Simulation summary

formula & symmetry & theory & result \\
\hline
Mg7Ga & P-6m2 & DFT-r2SCAN & Ga 4s partial density of states at the Fermi level per eV per Ga atom 0.072; Ga 4p partial density of states at the Fermi level per eV per Ga atom 0.49 \\
Ba$_2$SiSe$_4$ & P2$_1$/c & DFT-HSE06 & calculated direct band gap 3.14 eV; calculated electronic band gap E$_g$ with SOC included 3.09 eV \\